Simulation summary

At the PBEsol level, wurtzite gallium nitride in P6$_3$mc, #186 shows a lowest optical phonon at the zone centre (negative if imaginary) of 137.9 cm⁻¹, a mean lattice thermal conductivity at 300 K of 216.0 W/(m K), a lattice thermal conductivity across the c axis at 300 K of 216.5 W/(m K), a lattice thermal conductivity along the c axis at 300 K of 214.8 W/(m K) and a mean lattice thermal conductivity at 300 K with a single isotope of each element of 290.1 W/(m K). When it is measured, the thermal conductivity is 2 W/(cm K) (300 K), the thermal conductivity is 2 W/(cm K), or 200 W/(m K) (single crystal, 1e+18 carriers per cm³, in the basal plane, 298 K, n-type, laser flash) and the thermal conductivity is 2 W/(cm K) (single crystal, 1e+18 carriers per cm³, along c, 298 K, n-type, laser flash).
At the revPBE level, antifluorite Li2S in Fm-3m shows a lowest optical phonon at the zone centre (negative if imaginary) of 317.8 cm⁻¹.
According to LDA+U, MgCaO$_2$ (magnesium calcium oxide) in R$\bar{3}$m, #166 has a lowest optical phonon at the zone centre (negative if imaginary) of 220.5 cm⁻¹.
At the SevenNet-l3i5+D3(BJ) (machine-learned potential) level, Rb$_2$PtGe$_2$ (rubidium platinum germanide) in P$\bar{3}$m1, #164 shows a lowest optical phonon at the zone centre (negative if imaginary) of -60.85 cm⁻¹.
At the r2SCAN level, tetragonal titanium hydride ([001], [110] shear strain component = +2.25%) shows a lowest optical phonon at the zone centre (negative if imaginary) of 1076 cm⁻¹, an electron-phonon coupling constant λ of 0.231 and an electrons' mean free path at 300 K of 8.448 nm.
At the PBEsol level, TaScS$_2$ (tantalum scandium sulfide) in P$\bar{6}$m2, #187 shows a lowest optical phonon at the zone centre (negative if imaginary) of -65.21 cm⁻¹.
At the PBE level, MgZnO2 in P-6m2 (+2% uniaxial strain along [1-100]) shows a lowest optical phonon at the zone centre (negative if imaginary) of 191.1 cm⁻¹.
According to PBEsol, cubic barium fluoride has a lowest optical phonon at the zone centre (negative if imaginary) of 183.5 cm⁻¹, a mean lattice thermal conductivity at 300 K of 6.606 W/(m K) and a mean lattice thermal conductivity at 300 K with a single isotope of each element of 6.621 W/(m K). Measurements on it find a thermal conductivity of 11.7 W/(m K).